Calculated properties

[r²SCAN] LaEuPd2As2 in P-3m1, #164: n(La 5d) per atom summed over filled states = 1.9, occupied La 5d band center relative to the Fermi level = -2.59 eV, n(La 4f) per atom summed over filled states = 0.2, occupied La 4f band center relative to the Fermi level = -1.73 eV, n(Eu 5d) per atom summed over filled states = 1.6, n(Eu 4f) per atom summed over filled states = 6.8